Task: estimate the DD-PBE0 on HSE06 geometries result for titanium incorporated on the silicon sublattice (Ti_Si) in beta-silicon nitride (charge -2, spin 1, about Cs symmetry, nucleus: Si with 4 N at 1.67 to 1.76 Å, 3.32 Å from the atom with the most spin, mean of 2 alike) (remark: the isotropic part lacks core polarization).
Answer: isotropic HFCC of ²⁹Si -14.6 MHz and A_dip(²⁹Si) (A∥ = A_iso + 2A_dip) -0.56 MHz

Q: What does r2SCAN on HSE06 geometries give for the oxygen-nitrogen pair (O_i–N_C) in 4H-silicon carbide (4H polytype, charge 0, spin 1/2, on the quasi-cubic site of C, about Cs symmetry, nucleus: Si with 1 O at 1.62 Å, 2 C at 1.85 Å and 1 N at 1.95 Å, with the most spin) (remark: this charge is never the stable one; the isotropic part lacks core polarization)?
A: The isotropic HFCC of ²⁹Si is -276 MHz and the A_dip(²⁹Si) (A∥ = A_iso + 2A_dip) is -30.8 MHz.

Q: What does PBEsol on HSE06 geometries give for the nickel-aluminum pair (Ni_i–Al_Si) in diamond cubic silicon (charge 0, spin 1/2, about Cs symmetry, nucleus: Si with 4 Si at 2.34 to 2.36 Å, 4.48 Å from the atom with the most spin, mean of 2 alike) (remark: rough, as it's sensitive to the k-mesh; the isotropic part lacks core polarization)?
A: The isotropic HFCC of ²⁹Si is -2.58 MHz and the A_dip(²⁹Si) (A∥ = A_iso + 2A_dip) is -2.41 MHz.

Q: What does r2SCAN on HSE06 geometries give for interstitial Fe in α-quartz SiO2 [P3221] (charge +1, spin 3/2, about C2 symmetry, nucleus: Si with 4 O at 1.60 to 1.65 Å, 2.94 Å from the atom with the most spin, mean of 2 alike) (remark: the isotropic part lacks core polarization)?
A: The isotropic HFCC of ²⁹Si is -0.37 MHz and the A_dip(²⁹Si) (A∥ = A_iso + 2A_dip) is -0.56 MHz.